bare Si(100), with buckled dimers (p(2×2)), surface Si atom (bonded to 3 Si, and to O of the adsorbate; 0.5 Å below the adsorbate-free surface's top heavy atom) beside intact adsorbed Mo(CO)6, coverage 0.85 per nm²; r2SCAN+rVV10 (remark: at best metastable, as a reacted form is lower); d_min(Si–Si) 2.34 Å; longest Si-Si bond distance 2.35 Å; length of the Si-O bond to the adsorbed species 1.83 Å